DFT results

Within RPBE, WSi2 (C11b), (114)[1-10] symmetric tilt GB, Ru on W site (area per solute atom of 0.82 nm²) (remark: not checked against measurements) is found to have a segregation energy from a substitutional site in bulk WSi2 (negative if bound) (most stable site) of -1.21 eV.